First-principles data

Ru(0001) surface covered by disordered RuO2 with 3.8 OH/nm² (Ru native-oxide model), tetrakis(dimethylamido)hafnium adsorbed on a full inhibitor layer of acetylacetone (enol) (bound by Hacac + OH* → C5H7O2* + H2O; 2.5 per nm²), less one molecule per cell,, 1.57 nm² cell
functional: rev-vdW-DF2//r²SCAN+rVV10
remark: not checked against measurements; its electronic state is in doubt; one patch of a glass that a learned potential made
molecular adsorption energy, E(surface + molecule) − E(surface) − E(molecule): -1.32 eV

amorphous SiO2 surface bearing 4.1 OH groups per nm², trihydrido(trimethylamine)aluminium adsorbed, 1.45 nm² cell
functional: ωB97M-V//r²SCAN+rVV10
remark: not checked against measurements; one patch of a glass that a learned potential made; the slab has a lower form
molecular adsorption energy, E(surface + molecule) − E(surface) − E(molecule): -1.14 eV

Si0.5Ge0.5(100) with OH on each dimer's Si and H on its Ge, on alternate sides of the row, bis(ethylcyclopentadienyl)ruthenium adsorbed, 1.22 nm² cell
functional: HSE06-D3(BJ)//r²SCAN+rVV10
remark: not checked against measurements; one random arrangement of the alloy
molecular adsorption energy, E(surface + molecule) − E(surface) − E(molecule): -1.07 eV

clean W(110) surface, MoCl5 adsorbed on a full inhibitor layer of 1-octanethiol (bound by OctSH → C8H17S* + ½ H2; 6.1 per nm²), 1.48 nm² cell
functional: r²SCAN+rVV10
remark: not checked against measurements; the adsorbed precursor is ionized, so this holds only at about one per cell
molecular adsorption energy, E(surface + molecule) − E(surface) − E(molecule): -0.92 eV